Relaxed structures from a DFT study of interstitial H in amorphous In-Nb oxide (In:Nb = 5:1)

They can include metastable forms and reference structures, such as a clean host or a free molecule. Learned potentials proposed many of the starting structures, and made any amorphous part.

A periodic cell (In50Nb10O100), relaxed in r2SCAN:
160
Lattice="12.9982 0 0 0 12.9982 0 0 0 12.9982" pbc="T T T"
O 5.655 12.226 0.152
In 11.394 12.465 0.267
O 10.357 1.282 0.375
O 2.297 8.984 0.416
In 0.872 7.412 0.644
O 4.35 3.89 0.729
In 8.396 4.143 0.769
O 8.21 12.337 0.831
Nb 3.759 12.747 0.815
Nb 6.885 0.528 1.121
O 6.529 7.671 1.128
In 5.494 5.797 1.181
In 11.096 8.945 1.259
O 10.569 10.921 1.306
In 1.08 2.033 1.41
In 5.27 9.442 1.359
O 2.158 0.292 1.483
O 1.592 5.586 1.459
O 11.938 6.934 1.526
O 4.897 1.115 1.647
O 9.024 8.573 1.565
O 7.567 2.396 1.735
In 12.171 4.867 1.674
O 0.74 10.863 1.78
O 3.854 11.101 1.778
O 12.472 0.484 1.891
O 10.09 4.083 2.13
In 8.639 10.738 2.07
In 10.917 1.981 2.211
O 7.331 5.343 2.283
O 12.661 3.085 2.453
In 4.341 2.952 2.582
O 3.999 8.326 2.649
In 2.3 9.665 2.551
O 6.7 10.203 2.717
O 1.23 7.841 2.827
O 2.388 2.685 2.93
O 4.483 5.207 2.999
In 8.081 7.369 2.961
O 6.985 0.225 3.09
In 2.599 6.265 3.324
O 11.276 9.018 3.362
In 0.411 12.231 3.376
In 12.346 7.351 3.663
O 9.825 1.871 3.944
In 7.699 2.091 3.892
O 11.985 5.283 3.99
O 8.934 11.397 4.057
O 5.702 2.866 4.156
In 6.276 5.107 4.199
In 10.001 4.498 4.264
O 9.599 6.602 4.263
O 6.543 7.231 4.308
O 1.906 10.673 4.342
In 6.436 11.626 4.355
O 1.973 0.242 4.621
In 4.852 8.375 4.574
O 11.675 12.048 4.552
In 1.678 2.44 4.83
O 1.854 4.819 4.777
In 10.668 10.256 4.837
O 4.633 10.404 4.847
O 12.654 1.625 5.042
O 8.06 4.023 4.982
In 9.833 0.049 5.06
O 4.785 12.945 5.076
O 3.486 6.975 5.183
Nb 3.152 11.788 5.288
O 0.397 7.302 5.458
O 8.657 9.021 5.56
O 7.882 0.89 5.737
In 5.094 1.788 5.893
In 12.971 5.211 5.868
O 5.533 5.039 6.138
In 3.458 5.095 6.138
O 3.268 2.727 6.206
In 9.922 7.403 6.205
O 11.007 3.709 6.376
O 6.939 11.167 6.365
O 11.585 9.125 6.463
Nb 11.992 2.025 6.668
O 0.619 3.439 6.665
O 9.877 11.029 6.703
O 10.413 0.993 6.933
O 2.9 11.661 7.047
In 7.269 4.454 7.057
O 11.526 6.293 7.075
Nb 8.104 9.998 7.067
Nb 0.313 8.028 7.23
O 8.672 6.004 7.256
O 1.66 9.233 7.386
O 6.215 2.512 7.472
In 8.414 1.497 7.642
O 6.854 8.66 7.954
O 0.094 1.433 8.126
O 1.112 6.569 8.061
O 9.526 8.495 8.053
O 3.264 4.651 8.152
In 10.403 4.852 8.174
Nb 10.899 10.161 8.248
In 1.796 2.842 8.263
O 8.727 3.47 8.315
O 12.002 11.574 8.594
O 12.278 8.729 8.748
In 2.326 10.507 8.839
O 8.867 10.81 8.821
In 4.826 3.48 8.927
In 8.15 7.19 8.953
O 3.409 1.869 9.148
O 6.376 5.138 9.13
In 5.415 8.583 9.368
O 8.512 0.999 9.655
In 2.212 5.797 9.657
O 4.198 10.116 9.657
O 1.853 12.299 9.656
O 1.116 4.067 9.785
In 12.816 0.028 9.924
O 3.954 7.188 9.915
O 11.309 4.385 9.996
O 9.14 5.714 9.998
O 4.792 12.857 10.139
O 6.17 2.627 10.267
In 7.828 3.986 10.275
O 10.667 9.918 10.255
In 6.686 0.554 10.475
Nb 2.958 0.63 10.593
O 11.627 1.575 10.67
O 6.847 7.557 10.662
O 1.522 9.48 10.695
O 7.116 11.454 10.728
In 12.447 8.823 10.797
Nb 8.975 10.881 10.805
O 1.309 1.445 10.854
O 3.973 4.324 10.908
In 5.393 5.919 10.991
In 12.892 3.165 11.162
O 11.409 7.054 11.213
In 5.052 11.143 11.344
In 9.723 1.508 11.406
Nb 10.584 5.474 11.465
O 9.863 12.322 11.518
O 1.675 6.557 11.643
In 3.168 8.24 11.674
O 9.168 3.513 11.793
O 12.769 11.934 11.813
O 8.68 9.552 12.039
O 3.022 11.899 12.12
O 3.781 1.325 12.225
In 5.27 2.881 12.183
O 6.625 4.717 12.345
O 4.963 9.315 12.27
O 6.979 1.487 12.392
O 11.748 4.488 12.609
In 2.646 4.841 12.722
O 4.196 6.502 12.702
In 7.976 7.747 12.65
In 1.214 10.72 12.674
O 1.241 3.301 12.801
O 9.181 6.047 12.781
O 12.626 9.036 12.845
